Calculated properties

When SnY2Ge in P21/m is calculated with r²SCAN, the elastic constant (C11) is 154 GPa, the elastic constant (C12) is 27.6 GPa, the elastic constant (C13) is 39.6 GPa, the elastic constant (C22) is 138 GPa, the elastic constant (C23) is 62.5 GPa and the elastic constant (C33) is 132 GPa. We ran r²SCAN on Ag3YLa2 in P4/mmm and found that its elastic constant (C11) is 75.9 GPa, its elastic constant (C12) is 48.0 GPa, its elastic constant (C13) is 52.1 GPa, its elastic constant (C33) is 82.7 GPa, its elastic constant (C44) is 24.1 GPa and its elastic constant (C66) is 28.9 GPa. When ZnRu3Y4 in P4/mmm is calculated with r²SCAN, the elastic constant (C11) is 169 GPa, the elastic constant (C12) is 80.1 GPa, the elastic constant (C13) is 67.7 GPa, the elastic constant (C33) is 172 GPa, the elastic constant (C44) is 42.3 GPa and the elastic constant (C66) is 59.5 GPa. When Ru3Y2Ge5 in Ibam is calculated with r²SCAN, the elastic constant (C44) is 91.6 GPa, the elastic constant (C55) is 58.9 GPa and the elastic constant (C66) is 72.3 GPa. We ran r²SCAN+rVV10 on C4H10N8NiS2 in C2/c and found that its elastic constant (C44) is 8.7 GPa, its elastic constant (C55) is 16.4 GPa, its elastic constant (C66) is 10.4 GPa, its elastic constant (C15) is -25.8 GPa, its elastic constant (C25) is 1.3 GPa and its elastic constant (C35) is -2.6 GPa. When Mn3O5F in P-1 is calculated with r²SCAN+U, the elastic constant (C44) is 97.1 GPa, the elastic constant (C55) is 118 GPa, the elastic constant (C66) is 125 GPa, the elastic constant (C14) is 22.1 GPa, the elastic constant (C15) is -28.9 GPa and the elastic constant (C16) is 28.9 GPa. When Sn5Rh3Y2 in Cmc21 is calculated with r²SCAN, the elastic constant (C44) is 38.3 GPa, the elastic constant (C55) is 54.4 GPa and the elastic constant (C66) is 47.4 GPa. We ran r²SCAN on Zr5Ge3N in P63/mcm and found that its elastic constant (C11) is 304 GPa, its elastic constant (C12) is 94.7 GPa, its elastic constant (C13) is 73.4 GPa, its elastic constant (C33) is 275 GPa and its elastic constant (C44) is 89.3 GPa. When Nb3TaSe2 in C2/m is calculated with r²SCAN, the elastic constant (C11) is 205 GPa, the elastic constant (C12) is 80.0 GPa, the elastic constant (C13) is 94.7 GPa, the elastic constant (C22) is 236 GPa, the elastic constant (C23) is 91.9 GPa and the elastic constant (C33) is 219 GPa. When AlPt12Cr3 in P4/mmm is calculated with r²SCAN, the elastic constant (C11) is 331 GPa, the elastic constant (C12) is 197 GPa, the elastic constant (C13) is 193 GPa, the elastic constant (C33) is 336 GPa, the elastic constant (C44) is 104 GPa and the elastic constant (C66) is 106 GPa. We ran r²SCAN on MnFeB in Pnma and found that its elastic constant (C44) is 179 GPa, its elastic constant (C55) is 122 GPa and its elastic constant (C66) is 202 GPa. We ran r²SCAN on Ag3MgSr4 in Pmm2 and found that its elastic constant (C11) is 33.8 GPa, its elastic constant (C12) is 21.5 GPa, its elastic constant (C13) is 20.8 GPa, its elastic constant (C22) is 42.1 GPa, its elastic constant (C23) is 21.7 GPa and its elastic constant (C33) is 35.8 GPa.